F on O's site in amorphous InGaZnO4 (cooled at 3 K/ps), at an O site originally bonded to Zn at 1.96 Å, Ga at 2.02 Å, In at 2.19 Å, In at 2.26 Å, Fermi level at the conduction band minimum, against ½F2 and ½O2 / HSE06 (remark: a learned potential made the glass; not checked against measurements; one site in one model; in a larger cell the conduction band may take its electrons) / E_f (q = -1) 0.52 eV
amorphous SiO2 with 4.1×10¹⁴ OH/cm², RuO4 adsorbed on a full inhibitor layer of 1,3-dimethylimidazol-2-ylidene (bound by IMe + H* → C5H9N2*; 0.7 per nm²), 1.45 nm² slab cell, gas phase at 10 Pa / transition-state theory on HSE06-D3(BJ)//r2SCAN+rVV10 (remark: not checked against measurements; one patch of a glass that a learned potential made; the slab has a lower form; with estimated vibrations) / log10 of the equilibrium fractional coverage by the intact molecule at 250 °C, ignoring reactions -6.3
elementary step SiH3F* + * → SiH3* + F* on Mo(110) / harmonic transition-state theory on RPBE//rev-vdW-DF2 (remark: it probably has a faster way to split) / log10 of the forward rate coefficient in s⁻¹ at 200 °C -2.8 / log10 of the forward rate coefficient in s⁻¹ at 300 °C -0.1 / log10 of the forward rate coefficient in s⁻¹ at 400 °C 1.8 / log₁₀(k_−1/s⁻¹), reverse step, per site with θ = 1 for each reacting adsorbate, T = 300 °C 2.0 / base-10 logarithm of the reactive sticking coefficient at 300 °C -0.4
hydroxylated monoclinic HfO2(001), with 7.6 bridging OH per nm², after adsorbing 3.8 HF per nm², reaction HF(g) → HF(surface, split or whole), 1.05 nm² cell / HSE06//r2SCAN+rVV10 (remark: not checked against measurements) / coverage-averaged reaction energy, 0 → this coverage -1.36 eV / average reaction energy from 1.9 per nm² to this coverage -1.26 eV
amorphous gallium-zinc oxide (5:1 Ga:Zn), Ga atom (neighbours O at 1.79, 1.84, 1.87 and 1.87 Å; nearest metal Zn at 3.02 Å; 4.48 Å from the defect) at an O vacancy (charge +1; the missing O was bonded to 3 Ga; nearest metals Ga at 1.6 Å, Ga at 2.3 Å, Ga at 2.5 Å, Ga at 2.9 Å and Ga at 3.3 Å) / r2SCAN (remark: a learned potential made the glass; it may ionize in a larger cell; this form is never the stable one in HSE06) / site-projected s spin magnetisation (PAW sphere) 0.005 electrons / l = 1 projected spin population in the atom's PAW augmentation sphere 0.003 electrons / d-projected spin population within the atomic PAW sphere 0.001 electrons
diamond cubic Si (space group Fd-3m), Ga on Si's site next to interstitial C, net spin 1 μB at charge 0 and 0 μB at charge -1, in a metastable form at charge -1 / HISS (remark: such barriers missed their lab check, and real ones can be far lower) / classical barrier to electron trapping by the defect in charge state 0, from configuration-coordinate curves 0.00 eV / ΔE_b for e⁻ capture (Marcus), initial charge state 0 0.00 eV
solid ScF3 (space group Pm-3m), etch reaction ScF3(s) + HBr(g) → ScF2Br(g) + HF(g) / r2SCAN+rVV10 / overall reaction energy, normalized per atom removed 3.82 eV
adlayer of tmeda on Ni/Si-terminated NiSi(010) (axes b < a < c), 1.73 nm² cell, tmeda: tetramethylethylenediamine / r2SCAN+rVV10//rev-vdW-DF2 (remark: not checked against measurements) / average E_ads at 0.6 adsorbates/nm², negative for exothermic adsorption -2.34 eV / average E_ads at 1.2 adsorbates/nm², negative for exothermic adsorption -2.00 eV / average E_ads at 1.7 adsorbates/nm², negative for exothermic adsorption -1.66 eV / average E_ads at 2.3 adsorbates/nm², negative for exothermic adsorption -1.31 eV